[PET-OMAD-S (machine-learned potential)] BiSbV2O8 (P422) (remark: doubtful: the cell and its end members may not have kept one structure): energy of mixing from BiVO4 and SbVO4 in the P4/nbm structure = 1.764 meV/atom